| crystal | symmetry | theory | result |
|---|---|---|---|
| Cs4CdZnPb2 | C2/m, No. 12 | r2SCAN | E_hull 2 meV atom⁻¹; cohesive energy E_c 1.62 eV/atom; crystal density 4.99 g/cc; E_form (SOC) -0.268 eV/atom |
| La3Zn4Ge4 | C2/m, No. 12 | r2SCAN | formation energy from the elements -0.67 eV/atom |
| RhGeTe | Pbca, No. 61 | r2SCAN | atomic volume 19.9 Å³/atom |
| Gd4OsCl4 | C2/c, No. 15 | r2SCAN+rVV10 | gadolinium 5d occupation number per atom 1.9; VBM-referenced center of mass of the occupied Gd 5d partial DOS -2.62 eV; gadolinium 4f occupation number per atom 7.1; VBM-referenced center of mass of the occupied Gd 4f partial DOS -5.72 eV; osmium 5d occupation number per atom 6.9; VBM-referenced center of mass of the occupied Os 5d partial DOS -2.34 eV |
| CsYVBr6 | P312, No. 149 | r2SCAN+U+rVV10 | VBM offset between the two spin channels 1.63 eV; energy of the other spin channel's band edge above the conduction band minimum 0.05 eV |
| Cr2VSe4 | C2/m, No. 12 | HSE06 | calculated E_gap 1.42 eV |
| Sr3TaAs4 | Pnma | r2SCAN+rVV10 | atomic volume 27.9 Å³/atom |
| CsRbNbF6 | P-31c, No. 163 | r2SCAN shifted to the HSE06 gap | calculated absorption edge offset above E_g 2.90 eV; lowest photon energy with direct absorption coefficient α_dir ≥ 10 μm⁻¹ 8.15 eV; α_dir(589 nm) 0.00 per μm; ideal PCE at 0.5 μm absorber thickness (direct transitions only) 0.4 % |
| LiTlMn2Cl6 | C2/c, No. 15 | r2SCAN+U+rVV10 | formation energy from the elements -1.54 eV/atom |
| MnCo3Ga2 | Cmmm, No. 65 | r2SCAN | ρλ figure of merit along the worst transport axis 68.4 ×10⁻¹⁶ Ω m² |
| RbNaZn2P2 | P-3m1, No. 164 | r2SCAN | atomic volume 22.9 Å³/atom |
| Rb2SBr6 | Fm-3m, No. 225 | r2SCAN+rVV10 | E_hull 3 meV atom⁻¹; cohesive energy E_c 2.46 eV/atom; crystal density 4.11 g/cc |
| TiNi5Si | P4/mmm, No. 123 | r2SCAN | ρλ figure of merit along the worst transport axis 33.8 ×10⁻¹⁶ Ω m² |
| C4H22Cl3NdO10 | P-1, No. 2 | r2SCAN+rVV10 shifted to the HSE06 gap | n(0) 1.60; high-frequency dielectric constant 2.55; n(589 nm) 1.61; optical anisotropy Δn in the long-wavelength limit 0.019; birefringence at 589 nm 0.019; Abbe value 63 |
| C4H10BClN2O | P-1 | r2SCAN+rVV10 | electron effective mass for density of states calculations 2.0 mₑ; CB effective density of states at 300 K 7.3e+19 cm^-3; energy distance from the lowest conduction band to the next 0.14 eV; effective mass of holes 32 mₑ; hole density-of-states effective mass 16 mₑ; N_v at 300 K 1.7e+21 cm^-3 |
| MgIr2O6 | P321, No. 150 | r2SCAN | highest spin moment in any atom-centred sphere 0.53 Bohr magnetons |